First-principles data

compound  space group  system  theory  result  experimental value
ordered Ge₁.₅Si₁.₅N₄  C2  -  DFT-LDA  unit-cell edge length a 9.306 angstrom; unit cell dimension b 6.595 angstrom; c-axis length 6.534 angstrom; crystal density 4.806 g/cc; average nearest-neighbor distance 1.752 angstrom; angle β between the conventional lattice vectors a and c 134.5 deg  -
Hf3Nb4C3N4  Cm  +1% uniaxial strain along [010]  GGA-PBEsol  average volume per atom 11.2 Å3/atom  -
CdSnO2  P4/nmm  -  DFT-LDA  ΔH_f -1.09 eV/atom  -
hafnium diboride  P6/mmm  at the lattice parameters of AlB₂  r2SCAN meta-GGA  bulk elastic modulus 463 GPa  unstrained HfB2 (P6/mmm): bulk modulus 210 GPa (298 K, derived from measured Young's and shear moduli; common value for TiB2, ZrB2 and HfB2)